Calculated properties

1. CuNi2PdSc4 (#166), (10-10)-plane biaxial strain: -0.5%: r²SCAN+rVV10 mean atomic volume 16.2 Å3/atom
2. Ga3InBa (#119), (001)-plane biaxial strain: +3%: MS2 DOS near E_F (about ±0.2 eV) 0.293 states/eV per atom, strain energy 9.990 meV/atom, mean in-plane normal stress in the tension-positive convention 1.948 GPa
3. Tl2Au2I3Br5 (#1), (001)-plane biaxial strain: +1.5%: DD-r²SCANH calculated min. direct gap 1.631 eV
4. VBaAsO6 (#149): PBEsol+U directional harmonic mean hole mass ⟨1/m_h*⟩⁻¹ 2.010 m0